First-principles data

r2SCAN+rVV10 run on free-standing (-111) slab of monoclinic (P21/c) Hf0.5Zr0.5O2 with 6 cation layers, Hf and Zr in alternate planes, with 2 H2O taken up on each face, doped with 1 Ti for Hf per 44 Å² cell, dopants in the middle layers (remark: not checked against measurements) finished: E_sol (from rutile TiO2, releasing m-HfO2) = 0.346 eV per Ti
LDA on r2SCAN+rVV10 geometries run on free-standing (001) slab of monoclinic (P21/c) HfO2 with 6 cation layers, dopants in the surface cation layer: 1 Ti for Hf in a bare 2×1 cell of 53 Å² (remark: not checked against measurements; includes a lasting rearrangement of the host) finished: E_sol (from rutile TiO2, releasing m-HfO2) = -0.689 eV per Ti, Δ(E_vac,near − E_vac,far) on doping (faces near to and far from the dopants) = 0.31 eV
LDA on r2SCAN+rVV10 geometries run on free-standing (-111) slab of monoclinic (P21/c) ZrO2 with 6 cation layers, with 2 H2O taken up on each face, doped with 1 Ti for Zr per 44 Å² cell, dopants in the middle layers (remark: not checked against measurements) finished: E_sol (from rutile TiO2, releasing m-ZrO2) = 0.409 eV per Ti